DFT results

Calculations on monoclinic TaCoCa2O6 [P21/m, monoclinic] with r2SCAN+U yield an elastic stiffness C44 of 103 GPa, an elastic stiffness C55 of 79.2 GPa, an elastic stiffness C66 of 87.7 GPa, an elastic stiffness C15 of 2.0 GPa, an elastic stiffness C25 of -5.2 GPa and an elastic stiffness C35 of 1.8 GPa.
Calculations on triclinic CaMoO6Se [P-1, triclinic] with r2SCAN meta-GGA yield an elastic stiffness C24 of 4.4 GPa, an elastic stiffness C25 of -1.7 GPa, an elastic stiffness C26 of 0.7 GPa, an elastic stiffness C34 of 3.8 GPa, an elastic stiffness C35 of -11.5 GPa and an elastic stiffness C36 of 2.6 GPa.
Calculations on Ta2CuGa3 [P63/mmc] with r2SCAN meta-GGA yield an elastic stiffness C11 of 319 GPa, an elastic stiffness C12 of 104 GPa, an elastic stiffness C13 of 107 GPa, an elastic stiffness C33 of 373 GPa and an elastic stiffness C44 of 108 GPa.
With r2SCAN meta-GGA, we obtain for orthorhombic Ni5YGe3 [Pnma, orthorhombic] an elastic stiffness C11 of 261 GPa, an elastic stiffness C12 of 101 GPa, an elastic stiffness C13 of 130 GPa, an elastic stiffness C22 of 241 GPa, an elastic stiffness C23 of 138 GPa and an elastic stiffness C33 of 198 GPa.